At the transition-state theory on rev-vdW-DF2//r2SCAN+rVV10 level, the reaction HfCl4 → HfCl3* + Cl* at a full inhibitor layer of butanoic acid (bound by nPrCOOH + OH* → C4H7O2* + H2O; 5.0 per nm²) on a-HfO2 with a surface OH coverage of 6.7 per nm² (1.19 nm² surface unit cell, gas-phase pressure of 10 Pa) (remark: not checked against measurements; from a constrained structure, not a true saddle; one patch of a glass that a learned potential made; the inhibitors move aside, over an unknown barrier; the top may be a constrained point on the way into the layer; the top of the way in, as none of the reaction's own was located; with estimated vibrations) shows an Arrhenius activation energy Ea with the adsorbed state as initial state, T = 250 °C of 1.56 eV, a log10(k/s⁻¹) from the adsorbed state at 250 °C of -3.6 and a log10 of the site-normalized forward reaction rate in s⁻¹ at 250 °C, treating the reaction as irreversible of -13.2.
According to transition-state theory on ωB97M-V//r2SCAN+rVV10, the reaction O-H* + TiI4 → O-TiI3* + HI at a full inhibitor layer of (dimethylamino)trimethylsilane (bound by SiMe3(NMe2) + H* → SiC3H9* + C2H7N; 2.8 per nm²) on a-SiO2 with a surface OH coverage of 4.1 per nm² (1.45 nm² surface unit cell, gas-phase pressure of 10 Pa) (remark: not checked against measurements; one patch of a glass that a learned potential made; the slab has a lower form; with estimated vibrations) has an Arrhenius activation energy Ea with the adsorbed state as initial state, T = 400 °C of 2.15 eV, a log10(k/s⁻¹) from the adsorbed state at 400 °C of -4.5, a log10(k_−1/s⁻¹) for the reverse step at 400 °C of 5.1 and a log10 of the fraction of impinging molecules that react at 400 °C of -18.8.